DFT results

HSE06 on r2SCAN geometries gives an O atom (bonded to 2 In and 2 Ga at 1.88 to 2.63 Å) in a-InGaZnO$_{4}$ (pristine, quenched model 7) (remark: such values missed their lab check; a learned potential made the glass) a NQCC C_Q for ¹⁷O of -3.05 MHz.